Simulation summary

crystal & symmetry & theory & result \\
\hline
C14H18Br4GeN2 & C2/m & r2SCAN+rVV10 shifted to the HSE06 gap & index of refraction along b at a wavelength of 589 nm 1.77; index of refraction for a-polarized light (589 nm) 1.91; RI (λ = 589 nm, ⊥ ab plane) 1.97 \\
BaMgGe & P63/mmc & r2SCAN shifted to the HSE06 gap & ordinary index n$_o$ at 589 nm (E ⊥ c) 3.34; refractive index along the c axis at 589 nm 3.03 \\
rhombohedral Li$_7$PuO$_6$ & R3 & r2SCAN shifted to the HSE06 gap & ordinary index n$_o$ at 589 nm (E ⊥ c) 1.84; refractive index along the c axis at 589 nm 1.91 \\
monoclinic Ba$_4$YRu$_3$O$_{12}$ & Cm & r2SCAN shifted to the HSE06 gap & index of refraction along b at a wavelength of 589 nm 2.52; index of refraction for a-polarized light (589 nm) 2.70; RI (λ = 589 nm, ⊥ ab plane) 4.51 \\
monoclinic Cu$_2$ZnSiTeS$_3$ & Cm & r2SCAN shifted to the HSE06 gap & index of refraction along b at a wavelength of 589 nm 2.84; refractive index at 589 nm at 24° to the c axis 2.94; n (λ = 589 nm, E at 59° to a) 3.03 \\
orthorhombic CuVO$_4$ & Imma & r2SCAN+rVV10 shifted to the HSE06 gap & index of refraction for a-polarized light (589 nm) 3.43; index of refraction along b at a wavelength of 589 nm 3.36; refractive index along the c axis at 589 nm 2.17 \\
Ce$_2$PbBr$_8$ & C2/m & r2SCAN+rVV10 shifted to the HSE06 gap & refractive index at 589 nm at 41° to the c axis 1.88; refractive index at 589 nm for light polarized at 4° to b 1.99; n (λ = 589 nm, E at 41° to a) 2.00 \\
triclinic C$_6$H$_{15}$ClN$_2$S & P$\bar{1}$ & r2SCAN+rVV10 shifted to the HSE06 gap & refractive index at 589 nm for light polarized at 22° to b 1.62; refractive index at 589 nm at 39° to the c axis 1.70; refractive index at 589 nm at 51° to the c axis 1.81 \\
triclinic ZnGa$_3$ON$_3$ & P1 & r2SCAN shifted to the HSE06 gap & RI at 589 nm (almost normal to the bc plane) 2.24; refractive index at 589 nm for light polarized at 6° to b 2.24; refractive index at 589 nm at 3° to the c axis 2.26 \\
orthorhombic BaYAuSeS$_2$ & Cmcm & r2SCAN+rVV10 shifted to the HSE06 gap & index of refraction for a-polarized light (589 nm) 2.81; index of refraction along b at a wavelength of 589 nm 2.73; refractive index along the c axis at 589 nm 2.83 \\
KPbMnCl6 & C2/c & r2SCAN+U+rVV10 shifted to the HSE06 gap & n (λ = 589 nm, E at 11° to a) 1.70; refractive index at 589 nm at 14° to the c axis 1.77; index of refraction along b at a wavelength of 589 nm 1.83 \\
monoclinic Ag$_2$TiTe$_3$O$_{12}$ & C2/m & r2SCAN shifted to the HSE06 gap & index of refraction along b at a wavelength of 589 nm 1.98; refractive index at 589 nm at 50° to the c axis 1.98; n (λ = 589 nm, E at 15° to a) 2.09 \\